We ran r2SCAN+rVV10 on the reaction ZrCp(NMe2)3 → Zr(C5H5)(NMe2)2* + NMe2* (dissociative adsorption) on bare Si(100), with buckled dimers (p(2×2)) (1.18 nm² cell) and found that its dipole change Δp along the outward normal, adsorbed products vs. surface before the step is 0.94 e Å. We ran r2SCAN+rVV10 on the etch step (*N)Si(OH)3 + H2O(g) + H2O(g) → *NH + H2O(g) + Si(OH)4(g) (H2O breaking the last Si-N back bond, with a second H2O as the proton's relay; once the site has reacted with 2 H2O) on β-Si3N4(0001) (NH2: 6.0 nm⁻², NH: 6.0 nm⁻²) (simulation cell of 1.50 nm²) and found that its shift in the out-of-plane dipole per cell relative to the pre-step surface (positive toward vacuum, after reaction and loss of any volatile product) is 0.30 e Å. When the etch step (*O)3SiH + H2O(g) → (*O)2SiH(OH) + *OH (H2O breaking the Si-O back bond) on α-cristobalite SiO2(101) with 4.9 Si-H per nm² (simulation cell of 1.63 nm²) is calculated with r2SCAN+rVV10, the shift in the cell's outward dipole moment in the adsorbed-product state, referenced to the surface before the step is 0.29 e Å.